r²SCAN+rVV10 run on Ag2In2Te3S (C2, #5) finished: density = 5.79 g/cm³, energy above competing phases = 22 meV/atom, cohesive energy = 3.15 eV/atom
r2SCAN run on intermetallic Zr2Ti19Al39 (Pmm2, #25) finished: bulk modulus = 117 GPa
r2SCAN run on hafnium germanide (HfGe) (Cmcm, #63), (111) surface plane finished: adsorption energy of whole NH3 in r2SCAN = -1.09 eV
r²SCAN+rVV10 run on La3CS2 (I4/mmm, #139) finished: shear modulus = 48 GPa, Young's modulus = 121 GPa
r²SCAN+U run on yttrium copper oxide (YCuO2) (Pmmn, #59) finished: net moment = 0.00 μB/atom
r2SCAN run on Ba6HfO8 (Fm-3m) finished: volume = 20.8 Å³/atom
r²SCAN+rVV10 run on Tl4SeCl2 (I-42d, #122) finished: density = 7.64 g/cm³, energy above competing phases = 34 meV/atom, cohesive energy = 2.95 eV/atom
HSE06 run on CuBO2 (Fddd) finished: theoretical least direct gap = 3.48 eV
r²SCAN+U run on barium iron oxide (Ba2Fe2O5) (Imma, #74) finished: volume = 14.7 Å³/atom
r2SCAN run on CsLa5Ge2Te4 (P-3m1) finished: volume = 36.4 Å³/atom
r2SCAN run on intermetallic NaSc5Ir4Ag2 (I4/mmm, #139) finished: volume = 18.3 Å³/atom
r2SCAN run on tungsten cobalt gallium carbide (W3CoGa2C) (Fd-3m, #227), (111) surface plane, slab: large finished: adsorption energy of N by r2SCAN = -1.47 eV
r2SCAN run on Sc16Ni15 (Pm), no spin finished: density = 5.13 g/cm³, cohesive energy = 4.75 eV/atom, states at Fermi level = 0.707 per eV per atom
r2SCAN run on Hf3Zr5O15 (Fmm2) finished: density = 7.65 g/cm³, energy above competing phases = 79 meV/atom, cohesive energy = 7.53 eV/atom
r²SCANh run on zinc nickel iron oxide (Zn2NiFe3O8) (C2/m, #12) finished: theoretical band gap = 1.32 eV
HSE06 run on potassium uranium oxide (KUO3) (Pm-3m, #221) finished: theoretical band gap = 3.76 eV